First-principles data

- CuInSn2P4 (I-4): PET-OMAD-S (machine-learned potential) Hill shear modulus 30.99 GPa, VRH Young's modulus 81.22 GPa, second-order elastic constant C11 97.06 GPa, second-order elastic constant C12 58.12 GPa, second-order elastic constant C13 58.73 GPa, second-order elastic constant C33 98.06 GPa